Calculated properties

| formula | symmetry | system | method | remark | result |
|---|---|---|---|---|---|
| tungstenite (WS2) | P6_3/mmc, No. 194 | C_S-N_S complex, 2H polytype, at the measured lattice, charge -1, C3v symmetry, local vibrational mode: the highest of 4, 2-fold degenerate | DFT (PBEsol) | - | harmonic wavenumber 742 cm-1 |
| pristine Ru(0001) slab | - | band of the antisymmetric deformation of CH3 bonded to N (mixed with the umbrella of CH3 bonded to N; the lower in wavenumber of 2 such; 4 modes per cell) at the reacting site after the step Ta(NMe2)5 → Ta(NMe2)4* + NMe2*, lateral cell size 1.0 nm² | r2SCAN+rVV10 | such values missed their lab check in r2SCAN+rVV10; the product may have lower forms | harmonic wavenumber (intensity-weighted mean) 1396 cm-1; harmonic wavenumber with D in place of H 1003 cm-1 |
| OH-terminated α-cristobalite SiO2(101) with 4.9 single Si-OH groups per nm² | - | band of the umbrella of CH3 bonded to Si (3 modes per cell) at the reacting site before the step O-SiMe3* + AlMe3 → O-AlMe2* + SiMe4 (earlier: SiMe3(NMe2) binds at O-H and loses NMe2 as HNMe2), lateral cell size 1.6 nm² | r2SCAN+rVV10 | such values missed their lab check in r2SCAN+rVV10 | harmonic wavenumber (intensity-weighted mean) 1272 cm-1; harmonic wavenumber with D in place of H 1013 cm-1 |
| Mo(110), with half a layer of O in threefold hollows (2×1) | - | band of the antisymmetric C-H stretch of CH3 bonded to N (3 modes per cell) at the reacting site after the step SiMe3(NMe2) → SiMe3* + NMe2*, 1.1 nm² cell | r2SCAN+rVV10 | such values missed their lab check in r2SCAN+rVV10; the product may have lower forms | harmonic wavenumber (intensity-weighted mean) 3065 cm-1; anharmonic wavenumber (Morse estimate) 2926 cm-1; harmonic wavenumber with D in place of H 2271 cm-1 |
| ferroelectric orthorhombic HfO2 | - | La_Hf-H_i complex, charge -2, C1 symmetry, local vibrational mode: the highest of 3 | PBEsol at r2SCAN's lattice | - | harmonic wavenumber 1429 cm-1 |
| otherwise uncovered (001) face of silicon in its 2×1 reconstruction | - | band of the Si-H stretch of SiH bonded to two Ge and Si (one mode per cell) at the reacting site after the step SiH2* → SiH* + H* (bridging neighbouring atoms of two dimers in one row (Ge and Ge)), lateral cell size 2.4 nm² | r2SCAN+rVV10 | the product may have lower forms | harmonic wavenumber 2083 cm-1; anharmonic wavenumber (Morse estimate) 1997 cm-1; harmonic wavenumber with D in place of H 1499 cm-1 |
| zinc-blende Si0.5Ge0.5 | - | Ga_Si-O_i complex, an ordered alloy, charge -1, Cs symmetry, local vibrational mode: the 2nd highest of 3 | RPBE at r2SCAN's lattice | - | harmonic wavenumber (64-site cell, one k-point) 484 cm-1 |
| bare Rh(111) | - | band of the umbrella of CH3 bonded to Al and Rh (one mode per cell) at the reacting site before the step Cl* + AlMe2* → AlMe2Cl (earlier: AlMe2Cl monomer dissociates at its bond to Cl), 1.0 nm² cell | DFT (PBEsol) | such values missed their lab check in r2SCAN+rVV10 | harmonic wavenumber 1148 cm-1 |
| 4H-SiC | - | Mg_Si-V_C complex, 4H polytype, charge -2, Cs symmetry, local vibrational mode: the 3rd highest of 3, mostly of atoms other than the defect's Mg, in a phonon gap | RPBE at r2SCAN's lattice | its lab check passed, but had no case like this | harmonic wavenumber 668 cm-1 |
| NH2/NH-terminated β-Si3N4(0001) (6.0 NH2 nm⁻², 6.0 NH nm⁻²) | - | band of the antisymmetric N-H stretch of hydrogen-bonded NH2 bonded to Hf and Si (one mode per cell) at the reacting site before the step N-H* + N-HfCl3* → (N)2HfCl2* + HCl (earlier: HfCl4 binds at N-H and loses Cl as HCl), lateral cell size 1.5 nm² | rev-vdW-DF2 | such values missed their lab check in r2SCAN+rVV10 | harmonic wavenumber 3352 cm-1 |
| w-AlN | - | Y_Al-N_i complex, charge +3, C1 symmetry, local vibrational mode: the highest of 2, mainly a stretch of N-N | r2SCAN meta-GGA | the structure may be metastable in r2SCAN | harmonic wavenumber 1518 cm-1; harmonic wavenumber (¹⁵N in place of ¹⁴N at the defect's N) 1491 cm-1; harmonic wavenumber (¹⁵N in place of ¹⁴N at an N 1.25 Å from the defect's N) 1495 cm-1 |
| α-Al2O3(0001) (hydroxylated, bridging OH: 15.3 nm⁻²) | - | band of the bend of OH bonded to two Al (the higher in wavenumber of 2 such; 5 modes per cell) at the reacting site before the step O-H* + RuCp2 → O-Ru(C5H5)* + CpH, lateral cell size 1.4 nm² | r2SCAN+rVV10 | such values missed their lab check in r2SCAN+rVV10 | harmonic wavenumber (intensity-weighted mean) 932 cm-1; harmonic wavenumber with D in place of H 699 cm-1 |
| Ge(110) covered with hydrogen except at the reacting site | - | band of the bend of GeH bonded to three Ge (2 modes per cell) beside the reacting site before the step SiH3CH3(g) → SiH2CH3* + H* (at two bonded surface atoms (bare Ge and bare Ge)), lateral cell size 1.4 nm² | r2SCAN+rVV10 | - | harmonic wavenumber (intensity-weighted mean) 579 cm-1; harmonic wavenumber with D in place of H 413 cm-1 |
| wurtzite GaN | - | Be_i center, charge +2, C3v symmetry, local vibrational mode: the 2nd highest of 3, in a phonon gap | HSE06 at r2SCAN's lattice | its lab check passed, but had no case like this | harmonic wavenumber 483 cm-1 |
| pristine Ir(111) slab | - | band of the Ir-F stretch of F bonded to Ir and Mo (2 modes per cell) at the reacting site after the step MoF6 → MoF5* + F*, lateral cell size 1.0 nm² | DFT (PBEsol) | such values missed their lab check in r2SCAN+rVV10; the product may have lower forms | harmonic wavenumber (intensity-weighted mean) 408 cm-1 |